Simulation summary

| compound | space group | functional | frequency of the lowest Γ-point optical mode (negative values denote imaginary frequencies) [cm-1] |
|---|---|---|---|
| Nb3Ru4Zn | R-3m | PET-OMat-S (machine-learned potential) | 113.2 |